DFT results

Within DFT-r2SCAN, La2CeNiPt2Sn3 [Amm2, no. 38] is found to have an average Bader charge of La of 1.49 e, an average Bader charge of Ce of 1.48 e, an average Bader charge of Ni of -0.61 e, an average Bader charge of Pt of -1.55 e and an average Bader charge of Sn of -0.26 e.
Within DFT-r2SCAN, GeO2 [Cc, no. 9] is found to have an average Bader charge of Ge of 2.56 e and an average Bader charge of O of -1.28 e.
SmCo12B6 [R-3m, no. 166] was studied in DFT-r2SCAN, where its average Bader charge of Sm equals 1.72 e, its average Bader charge of Co equals 0.05 e and its average Bader charge of B equals -0.38 e.
V3S4 [P63/m, no. 176] was studied in DFT-r2SCAN, where its average Bader charge of V equals 1.44 e and its average Bader charge of S equals -1.08 e.
Sc3Cu4Si4 [Immm] was studied in DFT-r2SCAN, where its average Bader charge of Sc equals 1.57 e, its average Bader charge of Cu equals -0.39 e and its average Bader charge of Si equals -0.79 e.
Hf6RuBi2 [P-62m, no. 189] was studied in DFT-r2SCAN, where its average Bader charge of Hf equals 0.98 e, its average Bader charge of Ru equals -2.56 e and its average Bader charge of Bi equals -1.66 e.
Within r²SCAN+rVV10, Ba2Mg2As2O [P63/mmc] is found to have an average Bader charge of Ba of 1.36 e, an average Bader charge of Mg of 1.60 e, an average Bader charge of As of -2.15 e and an average Bader charge of O of -1.62 e.
CrRu5 [Cm] was studied in DFT-r2SCAN, where its average Bader charge of Cr equals 0.80 e and its average Bader charge of Ru equals -0.16 e.